First-principles data

Compound, System, Method, Remark, Adsorption energy relative to that on the clean surface (positive = destabilized) [eV]
MoO2(acac)2 adsorbed on Mo(110) precovered with 24.0 B per nm², "1.75 nm² cell, acac: acetylacetonate", RPBE//rev-vdW-DF2, the same calculation in rev-vdW-DF2 missed its lab check on clean surfaces; a ligand has nearly left the adsorbed molecule; an adsorbed state may be short-lived; the search may have missed a lower arrangement of the layer; it binds differently on the clean surface, 1.53
NH2(ads) on Ru(0001) with an initial acetylacetonate coverage of 2.5 per nm², "1.59 nm² cell, acac: acetylacetonate", rev-vdW-DF2, this method missed its lab check on clean surfaces; the clean surface's cell may differ in width, 0.04